Simulation summary

We ran PBEsol on the band of the rock of CH3 bonded to Si (the highest in wavenumber of 3 such; 3 modes per cell) at the reacting site after the step N-H* + SiMe3(NMe2) → N-SiMe3* + HNMe2 on (2×1)-reconstructed Si(100) surface with each dimer capped by one NH2 and one H and all NH2 on the same side of the row (1.2 nm² per periodic cell) (remark: not checked against measurements; the product may have lower forms; rough, from few k-points) and found that its in-plane infrared intensity Ix + Iy per cell is 410 km/mol.
When the band of the symmetric N-H stretch of NH2 bonded to Si (4 modes per cell) at the reacting site after the step N-H* + HfCl4 → N-HfCl3* + HCl on NH2-functionalized (101) face of α-cristobalite SiO2 (4.9 groups/nm²) (1.6 nm² per periodic cell) is calculated with rev-vdW-DF2 (remark: not checked against measurements; one of several forms of this termination; the product may have lower forms), the IIR per cell (E ⊥ surface) is 17 km/mol.